{"compound": "1T-titanium(IV) selenide", "system": "(0001)-plane biaxial strain: -2.4%", "method": "LDA", "remark": "without LO-TO splitting", "highest Γ-point phonon frequency [1/cm]": 327}